At the hybrid DFT (HSE06) level, the (010) surface of BaGaTaO5 (C2/c) (9.4 Å film) shows a γ<sub>surf</sub> of 2.13 J/m².
At the optB88-vdW level, the (11-20) surface of TiNbCAs (P-6m2) (4.9 Å film) (remark: doubtful: it includes the strain energy of another functional's geometry) shows a γ<sub>surf</sub> of 2.34 J/m².
At the DFT (PBEsol) level, a (11-20) slab of beryllium zinc selenide BeZn<sub>3</sub>Se<sub>4</sub> (R3m, #160) (9.7 Å thin film) shows a γ<sub>surf</sub> of 0.40 J/m².
According to r2SCAN+SOC, the (11-20) surface of RaCd2P2 (P-3m1) (6.6 Å film) (remark: doubtful: it includes the strain energy of another functional's geometry) has a γ<sub>surf</sub> of 0.63 J/m².
According to SevenNet-l3i5 (machine-learned potential), a (100) slab of yttrium iridium oxide Y<sub>3</sub>IrO (Cmcm, #63) (5.5 Å thin film) has a γ<sub>surf</sub> of 0.80 J/m².
At the DFT (r2SCAN) level, a (001) slab of hafnium tantalum germanide Hf<sub>2</sub>TaGe<sub>6</sub> (C222, #21) (20.7 Å thin film) shows a γ<sub>surf</sub> of 1.68 J/m².
At the PET-MAD-S 1.6 (machine-learned potential) level, a (001) slab of Ti-Al compound TiAl<sub>8</sub> (I4/mmm, #139) (3.9 Å thin film) shows a γ<sub>surf</sub> of 1.26 J/m².
At the hybrid DFT (HSE06) level, ordered W<sub>0.625</sub>Mo<sub>0.375</sub>(110) (P4/mmm, #123) (4.4 Å thin film) (remark: doubtful: it includes the strain energy of another functional's geometry) shows a γ<sub>surf</sub> of 3.38 J/m².
At the PET-OMat-S+D3(BJ) (machine-learned potential) level, a (110) slab of indium phosphide InP (14.5 Å thin film) shows a γ<sub>surf</sub> of 0.81 J/m². Measurements on the (110) surface of InP (F-43m) find a surface energy of 0.86 J/m² (single crystal, (110) face, indentation bend fracture).
According to DFT (r2SCAN), GaSr<sub>2</sub>SbP(010) (P2<sub>1</sub>/m, #11) (6.6 Å thin film) has a γ<sub>surf</sub> of 0.61 J/m².
At the DFT (r2SCAN) level, a (110) slab of chromium molybdenum arsenide CrMoAs<sub>2</sub> (Pmc2<sub>1</sub>, #26) (8.7 Å thin film) (remark: doubtful: it includes the strain energy of another functional's geometry) shows a γ<sub>surf</sub> of 0.94 J/m².
According to DFT (r2SCAN), the (100) surface of Y2Sb (P4/nmm) (4.4 Å film) has a γ<sub>surf</sub> of 0.99 J/m².
According to hybrid DFT (HSE06), a (100) slab of silver copper sulfide AgCuS (Pnma, #62) (4.0 Å thin film) (remark: doubtful) has a γ<sub>surf</sub> of 0.51 J/m².
At the DFT (r2SCAN) level, a (110) slab of thallium zirconium bromide Tl<sub>2</sub>ZrBr<sub>6</sub> (C2/m, #12) (11.9 Å thin film) (remark: doubtful: the cells may differ in a second way, such as a distortion that only some of them made, so their differences needn't come from the stated change) shows a γ<sub>surf</sub> of 0.05 J/m².
At the r2SCAN+SOC level, ZrHfN<sub>2</sub>O(100) (I4mm, #107) (6.0 Å thin film) (remark: doubtful: it includes the strain energy of another functional's geometry) shows a γ<sub>surf</sub> of 1.23 J/m².
According to r2SCAN+rVV10, a (110) slab of Y-Ir-Ag compound Y<sub>4</sub>IrAg<sub>3</sub> (P4/mmm, #123) (7.4 Å thin film) has a γ<sub>surf</sub> of 1.27 J/m².
According to DFT (r2SCAN), a (10-10) slab of La-Ni-Sn compound La<sub>3</sub>NiSn (P6<sub>3</sub>/mmc, #194) (12.8 Å thin film) has a γ<sub>surf</sub> of 0.62 J/m².
At the PET-OMat-S (machine-learned potential) level, Zn<sub>2</sub>MgS<sub>2</sub>Se(100) (Imm2, #44) (7.8 Å thin film) shows a γ<sub>surf</sub> of 0.38 J/m².
At the hybrid DFT (HSE06) level, a (0001) slab of Mg-In compound Mg<sub>2</sub>In<sub>3</sub> (R-3m, #166) (12.2 Å thin film) (remark: doubtful: it includes the strain energy of another functional's geometry) shows a γ<sub>surf</sub> of 0.53 J/m².
At the r2SCAN+rVV10 level, ReSeTe(001) (F-43m, #216) (15.3 Å thin film) (remark: doubtful: it includes the strain energy of another functional's geometry) shows a γ<sub>surf</sub> of 0.77 J/m².
According to DFT (PBEsol), a (11-20) slab of yttrium copper phosphide YCuP (P-6m2, #187) (11.7 Å thin film) has a γ<sub>surf</sub> of 1.69 J/m².
According to DFT (r2SCAN), the (001) surface of ScPdP (Pnma) (14.9 Å film) has a γ<sub>surf</sub> of 1.88 J/m².
According to SevenNet-0 (machine-learned potential), a (001) slab of Fe-Ir compound Fe<sub>2</sub>Ir (Cmcm, #63) (10.1 Å thin film) (remark: not the ground state) has a γ<sub>surf</sub> of 1.67 J/m².
At the DFT (r2SCAN) level, a (100) slab of Sr-Mg-Pd-Ga compound SrMgPd<sub>2</sub>Ga (I-4m2, #119) (8.4 Å thin film) shows a γ<sub>surf</sub> of 0.95 J/m².
According to DFT (PBEsol), a (100) slab of Ca-Au-Ga compound CaAuGa (Imm2, #44) (6.7 Å thin film) has a γ<sub>surf</sub> of 1.08 J/m².
At the DFT (PBEsol) level, UPO<sub>4</sub>Cl(001) (Cmcm, #63) (7.0 Å thin film) shows a γ<sub>surf</sub> of 0.45 J/m².
According to DFT (PBEsol), tetragonal CeC<sub>2</sub>(110) (13.1 Å thin film) has a γ<sub>surf</sub> of 0.86 J/m².
According to r2SCAN+SOC, a (100) slab of niobium rhodium arsenide NbRhAs<sub>2</sub> (Pnma, #62) (8.5 Å thin film) has a γ<sub>surf</sub> of 1.67 J/m².
At the DFT-LDA level, MoRbTeO<sub>6</sub>(11-20) (P312, #149) (8.0 Å thin film) (remark: doubtful: it includes the strain energy of another functional's geometry) shows a γ<sub>surf</sub> of 0.51 J/m².
According to hybrid DFT (HSE06), a (101) slab of Hf-Cu-Zn compound Hf<sub>4</sub>CuZn (P4/mcc, #124) (7.9 Å thin film) (remark: doubtful: it includes the strain energy of another functional's geometry) has a γ<sub>surf</sub> of 1.80 J/m².
According to r2SCAN+D4+SOC, Zn<sub>2</sub>HgSSe<sub>2</sub>(010) (Cm, #8) (6.0 Å thin film) (remark: doubtful: it includes the strain energy of another functional's geometry) has a γ<sub>surf</sub> of 0.47 J/m².
According to hybrid DFT (HSE06), Pb<sub>3</sub>SSe<sub>2</sub>(010) (C2/c, #15) (6.4 Å thin film) (remark: doubtful: it includes the strain energy of another functional's geometry) has a γ<sub>surf</sub> of 0.58 J/m².